First-principles data

RPBE on rescaled r2SCAN geometries predicts that a freestanding 3.95 nm (110) film of cubic iridium (Ir) in Fm-3m (thickness of 29 atomic planes) (remark: a lower magnetic state may have been missed) has a g(EF), electronic density of states per atom at the Fermi level of 1.06 states/(eV atom).
r²SCAN gives a free-standing wire, 0.62 nm across and running along [100], of tetragonal zirconium trialuminide (Al3Zr) in I4/mmm (D0₂₃ structure, 7 atoms per repeat unit, composition Al5Zr2) (remark: magnetic here, unlike the bulk, perhaps spuriously) a g(EF), electronic density of states per atom at the Fermi level of 0.515 states/(eV atom).